{"formula": "SrCa3O4", "sg": "C2/m", "case": "(010) surface, 5.2 Å film", "xc": "GGA-PBEsol", "ionization potential (IP) [eV]": 3.19}
{"formula": "BiTeI (bismuth telluroiodide)", "sg": "#156", "case": "2D slab, 3 layers", "xc": "r²SCAN+rVV10", "remark": "doubtful", "ionization potential (IP) [eV]": 4.95}
{"formula": "ordered InTe₀.₅S₀.₅(100) slab", "sg": "#31", "case": "8.4 Å film", "xc": "HSE", "ionization potential (IP) [eV]": 5.79}
{"formula": "ordered Mg₀.₅Zn₀.₅Te(112̄0) slab", "sg": "#160", "case": "6.6 Å film", "xc": "r²SCAN", "ionization potential (IP) [eV]": 5.71}
{"formula": "CsSrCl₃ (cesium strontium chloride)", "sg": "#63", "case": "(110) surface plane, 8.3 Å film", "xc": "HSE06@PBE", "ionization potential (IP) [eV]": 7.86}
{"formula": "Zr₂TiSe₆", "sg": "#12", "case": "2D slab, 1 layer", "xc": "LDA", "ionization potential (IP) [eV]": 5.64}
{"formula": "MoSSe", "sg": "P-3m1", "case": "sheet, 2 layers", "xc": "PBE+D3(BJ)", "remark": "doubtful", "ionization potential (IP) [eV]": 5.82}
{"formula": "CdCl₂ (cadmium chloride)", "case": "neutral vacant cadmium site (VCd) in a sheet, 36-atom cell", "xc": "HSEsol", "ionization potential (IP) [eV]": 8.84}
{"formula": "Ga₂AlP₂As(010) slab", "sg": "#8", "case": "3.9 Å film", "xc": "GGA-PBE", "ionization potential (IP) [eV]": 5.60}
{"formula": "tetragonal copper cadmium germanium selenide(100) slab", "case": "14.3 Å film", "xc": "GGA-PBE", "ionization potential (IP) [eV]": 5.43}
{"formula": "B1 lead sulfide(001) slab", "case": "14.8 Å film", "xc": "LDA", "ionization potential (IP) [eV]": 4.54, "experiment": "PbS (Fm-3m): ionisation energy 5 eV (photoemission threshold)"}
{"formula": "Ga₂AlPAs₂(100) slab", "sg": "#119", "case": "5.9 Å film", "xc": "GGA-PBE", "ionization potential (IP) [eV]": 5.20}